DFT results

tetragonal RhLaGeO(101) [P4/nmm], 11.1 Å thick by PBEsol -> D(E) averaged from about 0.2 eV below to about 0.2 eV above EF 0.222 states/eV per atom